Formula	Case	Functional	Remark	Quadrupole coupling C_Q of ⁷¹Ga [MHz]	Field-gradient asymmetry η
amorphous phase of In-Ga-Zn-O with 1:2:1 cation stoichiometry	Ga atom (bonded to 4 O; 3.14 Å from the defect) at an O vacancy holding two H (charge +2; as one H on metal and a hydroxyl; the missing O was bonded to 1 In, 2 Ga and 1 Zn; nearest metals Ga at 1.7 Å, Ga at 2.2 Å, In at 2.4 Å, Zn at 2.5 Å and Zn at 3.6 Å)	r2SCAN	such values missed their lab check; a learned potential made the glass	-8.8	0.28